Calculated properties

vdW-DF-C09 predicts that orthorhombic Ti$_3$Sn has a volume of 17.5 Å³ per atom. GGA-PBEsol predicts that InGa$_3$AsSb$_3$ [P3m1, #156] (remark: without LO-TO splitting) has a top optical phonon of 242 cm⁻¹. GGA-PBEsol predicts that Cu2O [Pn-3m] (+2% biaxial strain in the (110) plane) has an energy relative to the unstrained cell of 1.062 meV/atom and a mean in-plane stress, positive in tension of 0.749 GPa. LDA predicts that Zn$_2$Pb$_2$AsP$_2$Sb [C2, #5] has a computed band gap of 0.00 eV. WC predicts that Ta3W2Cu [P4/mmm] has a density of states within about 0.2 eV of the Fermi level of 0.945 states/eV per atom. optB88-vdW predicts that AlYSn$_2$ [I4/mmm, #139] has a density of states within about 0.2 eV of the Fermi level of 0.397 states/eV per atom and a mean Fermi velocity of 7.879 10⁵ m/s. HSE gives C11b Cr$_2$Al [I4/mmm, #139] (uniaxially strained by -2% along [100]) a volume of 12.1 Å³ per atom. GGA-PBEsol gives Zr2TiN [Immm] a resistivity at 300 K of 32.1 μΩ cm. Hartree-Fock gives RbCd$_2$BO$_3$BrCl [R3, #146] a lowest optical phonon at the zone centre (negative if imaginary) of 27.60 cm⁻¹. TASK gives MnPtNi$_2$ [I$\bar{4}$m2, #119] a density of states within about 0.4 eV of the Fermi level of 0.832 states/eV per atom, a spin polarisation near the Fermi level of -64.75 % and a largest spin moment on one atom of 4.043 μB. PET-OMAD-S (machine-learned potential) gives Zr$_2$CoNi [P2$_1$/m, #11] (P = 8 GPa) a volume of 15.1 Å³ per atom. GGA-PBEsol predicts that Hf$_4$AuGeN$_2$ [P$\bar{6}$m2, #187] has an energy of formation of -1.21 eV per atom. GGA-PBEsol gives HInSe$_2$ [R3m, #160] (remark: doubtful) a mean electronic relative permittivity of 7.802 and a long-wavelength refractive index (mean over directions) of 2.793. SCAN+rVV10 predicts that Na$_2$MnSnS$_4$ [I$\bar{4}$, #82] (biaxially strained by +3% in the (001) plane, cell otherwise fixed) has a net moment of 0.00 μB per atom. r2SCAN+D3(BJ) gives LaFI$_2$ [P6$_3$/mmc, #194] a mean electron mass of 1.36 electron masses. WC gives GaAl$_2$P$_3$ [Imm2, #44] a computed smallest direct gap of 1.780 eV.